Simulation summary

| Formula | Symmetry | System | Functional | Remark | Result |
|---|---|---|---|---|---|
| α-quartz SiO2 | P3221 | B on Si's site next to interstitial F | r2SCAN | B_Si–F_i(-2) is lower with its parts further apart; B_Si–F_i can rearrange into a lower defect | (1-/2-) CTL above the VBM 3.43 eV |
| HgCd$_2$Se$_2$S | Cmc2$_1$ | F substituting for Se | HSE06 | - | (1+/0) CTL above the VBM 1.20 eV; (1+/0) CTL below the CBM 0.00 eV |
| Sc$_2$TeS$_2$ | Immm | Sc vacancy | r2SCAN+rVV10 with HSE06 band edges | further charges may be stable | (1+/2-) CTL above the VBM 0.38 eV; (1+/2-) CTL below the CBM 1.14 eV; (2-/3-) CTL above the VBM 0.44 eV; (2-/3-) CTL below the CBM 1.08 eV |
| BaDy$_2$PdO$_5$ | P4/mbm | N substituting for O, Wyckoff position 8k (0.36, 0.86, 0.26) | HSE06 | 4f levels left out | (1+/0) CTL above the VBM 0.83 eV; (1+/0) CTL below the CBM 3.06 eV; (0/1-) CTL above the VBM 1.64 eV; (0/1-) CTL below the CBM 2.24 eV |